DFT results

With LAK, we obtain for NaLiWO<sub>4</sub> (space group #82) a mean electron effective mass of 0.80 electron masses.